Computed values

With GGA-PBEsol, we obtain for the V_{O}× defect (site 1 of 8) in ordered Hf0.25Ti0.75O2 (Cm) (36-atom simulation cell) (remark: doubtful: the moment doesn't fit the electron count, so bands are partly filled on this k-mesh) a total magnetic moment per cell of 0.667 μB and a largest local spin magnetic moment μ_spin of 0.115 μB. Calculations on the Sn_{Ir} defect in FeIr3 (Pm-3m) (on 1 of 24 sublattice sites) with r²SCAN (remark: doubtful) yield a total magnetic moment per cell of 30.46 μB. Calculations on a neutral Sr vacancy (6-fold site) in Sr4Te3 (R-3m) (28-atom cell) with r²SCAN+D3(BJ) (remark: doubtful: the moment doesn't fit the electron count, so bands are partly filled on this k-mesh) yield a total magnetic moment per cell of 1.786 μB and a largest local spin magnetic moment μ_spin of 0.071 μB. Calculations on a neutral Li interstitial in cotunnite-type MnF2 (Pnma) (24-atom cell) with rMS-RPBEl (remark: not the ground state) yield a total magnetic moment per cell of 39.09 μB and a largest local spin magnetic moment μ_spin of 4.654 μB. Calculations on the Ce_{La} defect in scheelite LaNbO4 (25% Ce doping) with LDA yield a total magnetic moment per cell of 1 μB and a largest local spin magnetic moment μ_spin of 0.855 μB. With r²SCAN, we obtain for Nb substituting for Si in akimotoite (MgSiO3) (R-3) (1 in 8) a total magnetic moment per cell of 1 μB. Calculations on the O_{F} defect in Sr3SeF3 (R-3) (on 1 of 12 sublattice sites) with r²SCAN yield a total magnetic moment per cell of 1 μB and a largest local spin magnetic moment μ_spin of 0.022 μB. Calculations on the Ni_{Cu} defect in Pd5AuCu2 (I4/mmm) (on 1 of 8 sublattice sites) with r²SCAN+rVV10 (remark: doubtful) yield a total magnetic moment per cell of 1.967 μB. Calculations on the Si_{P} defect (next to 1 P) in Ba5P4 (Cmce) (on 1 of 16 sublattice sites) with GGA-PBEsol (remark: doubtful) yield a total magnetic moment per cell of 0.336 μB and a largest local spin magnetic moment μ_spin of 0.059 μB. Calculations on the In_{Pb} defect in FrPbF3 (Pm-3m) (on 1 of 7 sublattice sites) with GGA-PBEsol yield a total magnetic moment per cell of 1 μB and a largest local spin magnetic moment μ_spin of 0.233 μB. Calculations on the V_{Br}× defect in Al2S2ClBr (Cm) (36-atom simulation cell) with rVV10 yield a total magnetic moment per cell of 1 μB and a largest local spin magnetic moment μ_spin of 0.281 μB. Calculations on the V_{Sb}× defect in elpasolite Cs2NaSbCl6 (40-atom simulation cell) with GGA-PBEsol (remark: doubtful: two programs disagree under PBEsol) yield a total magnetic moment per cell of 1 μB. Calculations on the Co_{Ta} defect in TaMoN (P4/nmm) (on 1 of 8 sublattice sites) with HSEsol yield a total magnetic moment per cell of 3.131 μB and a largest local spin magnetic moment μ_spin of 2.280 μB. Calculations on the Po_{Pb}× defect in rocksalt PbPo (32-atom simulation cell) with BEEF-vdW (remark: doubtful) yield a total magnetic moment per cell of 0.246 μB and a largest local spin magnetic moment μ_spin of 0.055 μB. Calculations on the Hf_{V} defect in palmierite-type Ba3V2O8 (on 1 of 4 sublattice sites) with GGA-PBEsol yield a total magnetic moment per cell of 1 μB and a largest local spin magnetic moment μ_spin of 0.333 μB. With r²SCAN, we obtain for a neutral Mg vacancy (site 3 of 3) in Mg6VZnO8 (P4/mmm) (32-atom cell) a total magnetic moment per cell of 4 μB and a largest local spin magnetic moment μ_spin of 1.612 μB. Calculations on the Fe_{i}× defect in ZnFePO5 (P-1) (32-atom simulation cell) with GAM (remark: doubtful: the moment doesn't fit the electron count, so bands are partly filled on this k-mesh) yield a total magnetic moment per cell of 4.23 μB and a largest local spin magnetic moment μ_spin of 3.795 μB. Calculations on C substituting for Se in chalcopyrite CuAlSe2 (I-42d) (3.12% C) with GGA-PBEsol (remark: doubtful) yield a total magnetic moment per cell of 0.255 μB and a largest local spin magnetic moment μ_spin of 0.067 μB. With MS-PBEl, we obtain for the Si_{N} defect in Zr2N2Se (P63/mmc) (on 1 of 16 sublattice sites) (remark: doubtful: the moment doesn't fit the electron count, so bands are partly filled on this k-mesh) a total magnetic moment per cell of 0.780 μB and a largest local spin magnetic moment μ_spin of 0.116 μB. With GGA-PBEsol, we obtain for the Cl_{Se} defect in RbCrSe2 (P-3m1) (on 1 of 18 sublattice sites) a total magnetic moment per cell of 28 μB and a largest local spin magnetic moment μ_spin of 3.084 μB. With AM05, we obtain for the O_{i}× defect in RbAgSiF6 (P312) (27-atom simulation cell) a total magnetic moment per cell of 1.999 μB and a largest local spin magnetic moment μ_spin of 0.866 μB. Calculations on a neutral P vacancy (site 2 of 2) in Al4NP2As (Pmm2) (32-atom cell) with vdW-DF yield a total magnetic moment per cell of 1 μB and a largest local spin magnetic moment μ_spin of 0.148 μB. Calculations on the Ga_{As}× defect (site 5 of 6) in InGaAl4As6 (Pm) (24-atom simulation cell) with r²SCAN (remark: doubtful) yield a total magnetic moment per cell of 0.222 μB and a largest local spin magnetic moment μ_spin of 0.035 μB. With r²SCAN, we obtain for the Pb_{Tl} defect in TlTaF6 (R-3) (on 1 of 4 sublattice sites) a total magnetic moment per cell of 1 μB and a largest local spin magnetic moment μ_spin of 0.240 μB.